First-principles data

(101) surface of α-cristobalite SiO2 with a single-silanol density of 4.9 nm⁻², ordered monolayer of the silanetriol C8H20O3Si (O-H* + R-Si(OH)3 → O-Si(OH)2R* + H2O, R = octyl), 2.45 molecules per nm², 1 per cell
functional: rev-vdW-DF2
remark: this kind of calculation missed its lab check; such changes were mostly too negative; the silanes aren't cross-linked
coating-induced vacuum level shift without band bending: -0.03 eV

H interstitial in an amorphous In-Ga mixed oxide (In:Ga = 1:1 by moles of metal), mean over 13 sites with 1 In + 1 Ga around the site
functional: hybrid DFT (HSE06)
remark: a learned potential made the glass; not checked against measurements; in r2SCAN it would probably ionise first at some sites
minimum single-hop migration barrier of H among metal sites, q = -1: 0.77 eV

amorphous phase of In-Ga-Zn-O with 1:1:2 cation stoichiometry, O atom (bonded to 2 Ga and 1 Zn; 2.85 Å from the defect) at interstitial H (charge -1; as a hydroxyl; nearest metals Zn at 2.5 Å, Zn at 2.5 Å, Zn at 2.6 Å, Ga at 2.7 Å and In at 2.8 Å)
functional: HSE06 on r2SCAN geometries
remark: such values missed their lab check; a learned potential made the glass; metals trap two of the electrons, and in HSE06 such forms are almost never as stable as charge +1; includes a lasting rearrangement of the glass
¹⁷O quadrupolar coupling constant C_Q: 6.02 MHz

low-density amorphous InGaZnO4 (5.24 g/cm³), O atom (of those within 4 Å) whose 1s level changes most at an O vacancy (charge 0)
functional: LAK ΔSCF on r2SCAN geometries
remark: not checked against measurements; a learned potential made the glass; some sites aren't minima in HSE06; some sites include a lasting rearrangement of the glass
O 1s core-level binding energy shift relative to the O average in the defect-free film, averaged over the 5 sites bonded to 1 In and 2 Ga: 0.10 eV
avg. ΔBE(O 1s) (7 sites bonded to 1 In + 1 Ga + 1 Zn, vs. mean O BE of the defect-free film): -0.35 eV

cubic Pd3Li2B (P4332), r2SCAN structure
functional: LAK
ballistic conductance per unit area across the (001) plane: 0.311 ×10¹⁵ S/m²
ballistic conductance per unit area across the (110) plane: 0.311 ×10¹⁵ S/m²
ballistic conductance per unit area across the (111) plane: 0.314 ×10¹⁵ S/m²

gas-phase reaction SiCl3N(CH3)2 → SiCl3N(CH2)(CH3) + H
functional: ωB97M(2)//PBE0-D3(BJ)
remark: not checked against measurements
298 K enthalpy of reaction: 393.6 kJ/mol

Al + Bi system (two neutral atoms in free space), lowest electronic state found, head-on collision, by centre-of-mass energy
functional: scalar-relativistic r2SCAN
remark: not checked against measurements; lacks spin-orbit coupling, which matters here
distance of closest approach at 1 eV: 1.986 angstrom
distance of closest approach at 3 eV: 1.855 angstrom
distance of closest approach at 10 eV: 1.628 angstrom
distance of closest approach at 30 eV: 1.366 angstrom
distance of closest approach at 100 eV: 1.072 angstrom

GaN, layered hexagonal, buckling suppressed by constraint, Lu dopant on 16.7% of cation sites, clamped to the wurtzite phase's (0001) plane at +3% biaxial strain, one quasi-random Ga40Lu8N48 cell
functional: HSE06 on r2SCAN+rVV10 geometries
remark: not checked against measurements
energy difference from the wurtzite film, E − E_film(wurtzite): 332.6 meV per formula unit

Nb + Ir system (two neutral atoms in free space), lowest electronic state found, relative to the separate atoms
functional: scalar-relativistic CCSD(T)
remark: not checked against measurements; lacks spin-orbit coupling, which matters here
interaction energy at a separation of 1.1 Å: 137.5 eV
interaction energy at a separation of 1.2 Å: 81.90 eV
interaction energy at a separation of 1.3 Å: 47.53 eV
interaction energy at a separation of 1.4 Å: 25.87 eV
interaction energy at a separation of 1.5 Å: 12.49 eV
interaction energy at a separation of 1.6 Å: 4.312 eV

amorphous phase of In-Ga-Zn-O with 1:3:6 cation stoichiometry, Zn atom (bonded to 4 O; 2.38 Å from the defect) at interstitial H (charge -1; as a hydroxyl; nearest metals Zn at 2.4 Å, Ga at 2.4 Å, Zn at 2.6 Å, Ga at 2.9 Å and Zn at 3.2 Å)
functional: HSE06 on r2SCAN geometries
remark: such values missed their lab check; a learned potential made the glass; it may ionize in a larger cell; metals trap two of the electrons, and in HSE06 such forms are almost never as stable as charge +1
nuclear quadrupole coupling constant C_Q of ⁶⁷Zn: -11.2 MHz

S + Pt system (two neutral atoms in free space), lowest electronic state found, positive if the Pt end is positive
functional: scalar-relativistic r2SCAN
dipole moment function μ(R) at R = 1.3 Å: 0.83 D
dipole moment function μ(R) at R = 1.4 Å: 1.00 D
dipole moment function μ(R) at R = 1.5 Å: 1.08 D
dipole moment function μ(R) at R = 1.6 Å: 1.14 D
dipole moment function μ(R) at R = 1.8 Å: 1.26 D
dipole moment function μ(R) at R = 2 Å: 1.45 D

interstitial oxygen in amorphous indium gallium zinc oxide (In:Ga:Zn = 2:3:1), charge -2, as an oxide ion, with O bonded to Zn at 2.00 Å, Ga at 2.04 Å, In at 2.24 Å, In at 2.28 Å
functional: DFT (r2SCAN)
remark: a learned potential made the glass
highest harmonic vibrational frequency of the defect atoms (host fixed): 468 cm-1
net charge on that O (Bader partitioning): -1.30 e

gas-phase reaction ZnHMe → ZnMe + H
functional: a collision-limit estimate on ωB97M-V//PBE0-D3(BJ)
remark: not checked against measurements
upper-limit estimate of log10(k∞ / s⁻¹) at T = 200 °C: -20.3
upper-limit estimate of log10(k∞ / s⁻¹) at T = 300 °C: -13.9
upper-limit estimate of log10(k∞ / s⁻¹) at T = 400 °C: -9.3

zinc on the hafnium site near the interface of a-HfO2 on a-In3GaZn2O8, 5.8 Å into the amorphous HfO2 from interface 2, at a site bonded to 6 O
functional: DFT (r2SCAN)
remark: one site in one model; the same calculation in HSE06 missed its lab check
disproportionation energy U_eff for 2 D^q → D^(q+1) + D^(q−1), q = -1: 0.10 eV

zircon-type HfSiO4, Ge replacing Hf, charge -1, spin 1/2, about C2v symmetry, nucleus: O with 1 Si at 1.63 Å, 1 Ge at 2.07 Å and 1 Hf at 2.23 Å, 2.07 Å from the atom with the most spin, mean of 2 alike
functional: PBEsol on HSE06 geometries
remark: this charge is never the stable one; the sign means little, as η is near 1
CQ(¹⁷O): 3.84 MHz

AlN, O–vacancy complex (O_N–V_N), charge -1, spin 1/2, about Cs symmetry, nucleus: Al with 4 N at 1.88 to 1.91 Å, 3.44 Å from the atom with the most spin, mean of 2 alike
functional: hybrid DFT (HSE06)
site spin magnetisation (Voronoi-cell integration): 0.006 electrons
s-orbital spin population in the atom's PAW sphere: 0.002 electrons
integrated p spin density inside the atomic PAW sphere: 0.002 electrons